Simulation summary

formula  space group  system  theory  result
Ni6O5(O2)  P-3m1  (0001) surface  r2SCAN+U  ionization potential 6.81 eV
olivine-type Mg2SnS4  -  In_Sn  r2SCAN, against HSE06's band edges  defect's donor level, below the conduction-band bottom 2.79 eV; dopant acceptor level above the valence-band top 0.74 eV; defect's deepest level, from the nearer band edge 0.74 eV
GeSi2O6  Pbcn  -  r2SCAN meta-GGA  density 3.87 g/cm³; energy above competing phases 88 meV/atom; cohesive energy 5.86 eV/atom
Hf16Ta4TlC16Sb8  P-3m1  element: Sb  r2SCAN+rVV10  range of the isomer shifts of ¹²¹Sb's sites 0.38 mm/s; quadrupole coupling of ¹²¹Sb 17.43 mm/s